DFT results

Calculations on a neutral Y-on-Au antisite defect in Y2Rh3Au in No. 166 (24-atom cell) with PBEsol yield a density of states within about 0.4 eV of the Fermi level of 0.774 states/eV per atom.
With r2SCAN+rVV10+SOC, we obtain for RaFAt in P4/nmm a mean electron mass of 0.21 electron masses.